H2 adsorbed on a-SiO2 at 4.1 OH nm⁻² with surface-bound O-Ru(EtCp)* from the Ru(EtCp)(pyrrolyl) + O-H* ligand-exchange step with pyrrole elimination (1.45 nm² supercell, gas pressure 10 Pa) was studied in transition-state theory on ωB97M-V//r²SCAN+rVV10 (remark: not checked against measurements; one patch of a glass that a learned potential made; the precursor's own reaction is doubtful; the slab has a lower form), where its log10 of the equilibrium fractional coverage by the intact molecule at 250 °C, ignoring reactions equals -6.6.

Within r²SCAN+rVV10, H2O adsorbed on a full inhibitor layer of 1-octanethiol (bound by OctSH + OH* → C8H17S* + H2O; 4.2 per nm²) on OH-terminated amorphous HfO2 (6.7 OH nm⁻²) (lateral cell area: 1.19 nm²) (remark: this method missed its lab check on layers' densities and losses; one patch of a glass that a learned potential made) is found to have a molecular adsorption energy (negative if bound) of -1.14 eV.

MoCl5 adsorbed on a full inhibitor layer of butanal (bound by butanal → C4H7O* + ½ H2; 4.0 per nm²), less one molecule per cell, on bare W(110) (1.48 nm² cell, gas at 10 Pa) was studied in transition-state theory on r²SCAN+rVV10 (remark: not checked against measurements; the inhibitors move aside, over an unknown barrier; with estimated vibrations), where its log10 of the equilibrium fractional coverage by the intact molecule at 400 °C, ignoring reactions equals 0.0.

The reaction [C6H6N]* + InMe3 → Me* + [C6H6N]InMe2 (InMe3 = trimethylindium) at a full inhibitor layer of aniline (bound by aniline → C6H6N* + ½ H2; 4.5 per nm²) on bare (100) face of TiN (1.78 nm² supercell, gas pressure 10 Pa) was studied in transition-state theory on r²SCAN+rVV10 (remark: not checked against measurements; no saddle was found; the products lie above the transition state; with estimated vibrations), where its log10 of the reactive sticking coefficient at 250 °C equals -16.8.

Bis(cyclopentadienyl)dimethylhafnium adsorbed on a full inhibitor layer of bis(dimethylamino)dimethylsilane (bound by SiMe2(NMe2)2 → SiC6H17N2* + ½ H2; 1.9 per nm²) on Ru(0001) (clean surface) (1.57 nm² supercell, gas pressure 10 Pa) was studied in transition-state theory on rev-vdW-DF2//r²SCAN+rVV10 (remark: not checked against measurements; with estimated vibrations), where its log10 of the equilibrium fractional coverage by the intact molecule at 250 °C, ignoring reactions equals -9.3.

Within transition-state theory on optB88-vdW//r²SCAN+rVV10, the reaction AlH3(NMe3) → AlH3* + NMe3* (AlH3(NMe3) = trihydrido(trimethylamine)aluminium) at a full inhibitor layer of butanethiol (bound by BuSH → C4H9S* + ½ H2; 6.1 per nm²), less one molecule per cell, on bare Cu(111) (1.48 nm² cell, gas at 10 Pa) (remark: not checked against measurements; a higher saddle may lie on the way; from a constrained structure, not a true saddle; the top may be a constrained point on the way into the layer; with estimated vibrations) is found to have a log k (base 10, k in s⁻¹) for the surface reaction from the adsorbed state at 250 °C of 9.1.